Ca2Ge3O8 (No. 12) was studied in HSE06, where its calculated minimum vertical gap between the valence and conduction bands equals 5.35 eV and its calculated E_gap with SO coupling equals 5.03 eV.
Ta3TeI7 (P63mc) was studied in HSE06+D3, where its calculated minimum vertical gap between the valence and conduction bands equals 1.20 eV, its calculated E_gap with SO coupling equals 1.08 eV, its volumetric mass density equals 7.90 g cm⁻³ and its formation energy with respect to competing phases equals -45 meV per atom.
Tm2Sn2O7 (thulium stannate) (No. 227) was studied in HSE06 (remark: 4f levels left out), where its calculated minimum vertical gap between the valence and conduction bands equals 4.56 eV and its calculated E_gap with SO coupling equals 4.54 eV.
Ag2CdGeTe2Se2 (C2) was studied in HSE06, where its calculated minimum vertical gap between the valence and conduction bands equals 0.97 eV.
Within r2SCANh, BiInO4 (P2/c) is found to have a calculated minimum vertical gap between the valence and conduction bands of 1.08 eV, a calculated E_gap with SO coupling of 1.11 eV, a volumetric mass density of 8.33 g cm⁻³ and a formation energy with respect to competing phases of 33 meV per atom.
CuVO4 (No. 74) was studied in r2SCAN+U+rVV10, where its calculated minimum vertical gap between the valence and conduction bands equals 1.00 eV.
Ba3Y2O6 (I4/mmm) was studied in HSE06, where its calculated minimum vertical gap between the valence and conduction bands equals 4.03 eV.
Within HSE06, KMgAsO4 (Pna21) is found to have a calculated minimum vertical gap between the valence and conduction bands of 5.49 eV.
Within HSE06, CaAl2Si2-type BaMg2As2 is found to have a calculated minimum vertical gap between the valence and conduction bands of 2.16 eV and a calculated E_gap with SO coupling of 1.56 eV.
MgBeTe2 (No. 122) was studied in HSE06, where its calculated minimum vertical gap between the valence and conduction bands equals 2.87 eV.
Within HSE06, Ca2CeO4 (No. 55) is found to have a calculated minimum vertical gap between the valence and conduction bands of 4.17 eV.
Within HSE06, RbLiSe (No. 129) is found to have a calculated minimum vertical gap between the valence and conduction bands of 3.35 eV and a calculated E_gap with SO coupling of 3.15 eV.